DFT results

γ-Nb4N3(100) surface, 4.4 Å film by DFT-PBEsol → surface energy 1.77 J/m²